Calculations on NbMoWPt2Si6 in Cm with LDA (remark: doubtful: it includes the strain energy of another functional's geometry) yield an energy of mixing from NbMo2Pt2Si6 and NbW2Pt2Si6 in the Cm structure of 0.224 meV/atom.